Simulation summary

1. CsS$_2$Sc(11$\bar{2}$0) [R3m], 5.7 Å film: MGGAC EA 1.98 eV
2. CuGaMg$_2$Se$_4$ [I$\bar{4}$2m], I$_{\mathrm{Se}}$, 1 in 20: DFT (LDA) calculated widest gap in the density of states around E$_F$ 0.736 eV, calculated HOMO-LUMO gap 0.000 eV
3. ordered Hf$_{0.5}$Zr$_{0.5}$B$_2$ [P6/mmm]: MACE-MPA-0 (machine-learned potential) C44 254.7 GPa, Voigt-Reuss-Hill Poisson ratio ν$_{VRH}$ 0.154, aggregate compressional wave velocity V$_P$ 7.995 km s⁻¹, isotropic aggregate V$_S$ 5.111 km s⁻¹, Θ$_D$ (elastic) 770.3 K
4. AuBi$_2$Sn(100) [Pmmn], 5.9 Å film: optB88-vdW work function φ 4.38 eV
5. HfNi$_4$Si$_2$ [P4$_2$/mnm], V$_{\mathrm{Ni}}^{0}$, 28-atom cell: DFT-r2SCAN D(E) averaged from about 0.4 eV below to about 0.4 eV above E$_F$ 0.713 states/eV per atom
6. Ba$_3$NiO$_9$Ru$_2$ [P$\bar{3}$m1]: DFT-PBEsol (remark: not the ground state) DOS spin polarization near E$_F$ 2.73 %, highest spin moment of any atom 1.599 μB
7. Al$_3$Ti$_2$Zn [P6$_3$/mmc]: PET-OMAD-S (machine-learned potential) formation energy -0.35 eV per atom
8. Ru$_3$Sc$_4$Si(110) [P4/mmm], 11.4 Å film: DFT-r2SCAN work function φ 4.12 eV
9. PdPtTa$_6$ [Pm$\bar{3}$]: EAM (force field) bulk modulus B 171 GPa
10. Ca2Ti2SnO8 [C2/m], (110) surface, 10.5 Å film: DFT-r2SCAN E$_{vac}$ − E$_{VBM}$ 6.38 eV
11. CaCuPtO4 [Imma], neutral Cu vacancy, 28-atom cell: LDA+U net spin magnetisation per cell 1.066 μB, highest spin moment of any atom 0.590 μB
12. Zr4N3 [I4/mmm], neutral C interstitial, 35-atom cell, N-rich: DFT-HSE06 (remark: doubtful: it includes the strain energy of another functional's geometry) formation energy E$_f$ -2.82 eV